DFT results

compound; symmetry; system; functional; remark; result
PbFCl-type NdSF(100) surface; -; 5.8 Å film; DFT (r2SCAN); doubtful: the cell isn't fully relaxed; maximum local spin moment 3.009 μB
digallium pentatelluride; C2/m; neutral point defect V_Te (4-fold site), 35-atom cell, Te-rich; HSE06+D3(BJ); doubtful: it includes the strain energy of another functional's geometry; energy of formation 2.2 eV
CrInS₃; -; point defect Sb_S (next to 1 Cr and 2 In) in a sheet, 1 in 12; MS0; doubtful: the moment doesn't fit the electron count, so bands are partly filled on this k-mesh; calculated highest occupied to lowest unoccupied eigenvalue gap 0.000 eV
VTi₂Ge₆(001) surface; C222; 20.0 Å film; DFT-PBEsol; -; γ_surf 1.7 J m-2
Ag4Zn2Ga5; C2/m; (001) surface, 18.9 Å film; r2SCAN+SOC; -; E_vac − E_F 4.4 eV
TiNb₂Ta₂C₅; C2/m; -; DFT (r2SCAN); -; calculated band-gap energy 0.0 eV
Zr8Cu; I4/mmm; -; MEAM (force field); -; incompressibility 97 GPa
Sn₂Pb₃S₄Se(100) surface; I4mm; 8.3 Å film; DFT (r2SCAN); -; conduction band minimum below the vacuum level 3.4 eV
CoFeSc₄Si₂Ge₂; Cm; -; DFT (r2SCAN); -; incompressibility 122 GPa
thortveitite-type manganese(II) diarsenate(110) surface; -; 15.7 Å film; DFT-PBEsol; not the ground state; calculated band-gap energy 0.4 eV
orthorhombic bismuth metasilicate; Cmc2₁; point defect Sb_Si, 1 in 4; DFT (LDA); -; "total spin magnetic moment of the cell 0.937 μB; maximum local spin moment 0.170 μB"
IrSc₃O; Cmcm; -; DFT (r2SCAN); -; density of states N(E) averaged over approximately E_F ± 0.4 eV 0.694 states/eV per atom
Ru₄YP₁₂; Im3̄; point defect S_P, 1 in 24; DFT (r2SCAN); -; "lattice parameter along the a axis 8.058 Å; ⟨d_NN⟩ (dopant site, 4-fold coordination) 2.369 Å; volumetric strain based on volume per atom 0.221 %"
lithium aluminum diselenide; P4̄m2; -; hybrid DFT (HSE06); -; "lattice parameter along the a axis 3.890 Å; c lattice constant 6.047 Å; calculated density 3.482 g/cm³; mean nearest-neighbour (NN) spacing 2.436 Å; average nearest-neighbor distance around Al (CN = 4) 2.408 Å"
SnAu₂Sb(112̄0) surface; R3̄m; 14.2 Å film; DFT (LDA); -; density of states N(E) averaged over approximately E_F ± 0.2 eV 0.493 states/eV per atom
InAl3P2Sb2; P3m1; (11-20) surface, 6.3 Å film; HISS+SOC; -; ionization energy 5.7 eV